First-principles data

1. Pt2Mo-type VNi2, (001) facet, 3.8 Å film: DFT-PBEsol surface energy 3.10 J/m2
2. Mg4AlSb (R-3m), (11-20) facet, 4.7 Å film: DFT (LDA) (remark: doubtful: it includes the strain energy of another functional's geometry) surface energy 0.64 J/m2
3. α-TiPt, (100) facet, 4.6 Å film: WC (remark: doubtful: it includes the strain energy of another functional's geometry) surface energy 2.01 J/m2
4. ordered Hf0.5Ti0.5Se2 (Pc), (010) facet, 12.9 Å film: DFT-PBEsol surface energy 0.96 J/m2
5. cubic CsO4Cl, (110) facet, 5.7 Å film: DFT-PBE (remark: doubtful: the cells may differ in a second way, such as a distortion that only some of them made, so their differences needn't come from the stated change) surface energy 0.09 J/m2
6. SnSi2CGe2 (Imm2), (100) surface, 7.5 Å film: DFT (LDA) surface energy 1.31 J/m2
7. TaNbAsP (Imm2), (100) surface, 6.7 Å film: PET-OMat-S (machine-learned potential) surface energy 2.31 J/m2
8. HfTi2Fe (P4/mmm), (110) facet, 4.2 Å film: PET-OMat-S (machine-learned potential) surface energy 1.49 J/m2
9. W2Mo5 (R-3m), (0001) facet, 12.7 Å film: DFT-PBE (remark: doubtful: it includes the strain energy of another functional's geometry) surface energy 3.09 J/m2
10. ordered NiGe0.5Si0.5 (Pmm2), (110) facet, 9.0 Å film: PW91 (remark: doubtful: it includes the strain energy of another functional's geometry) surface energy 0.65 J/m2
11. Au (Fm-3m), (111) facet, 9.5 Å film: DFT-PBEsol surface energy 1.01 J/m2; vs experiment: Au (Fm-3m): mean surface energy 1.41 J/m² (near melting point)
12. Y3Si2I (P-3m1), (11-20) facet, 8.3 Å film: DFT-PBE (remark: doubtful: it includes the strain energy of another functional's geometry) surface energy 1.14 J/m2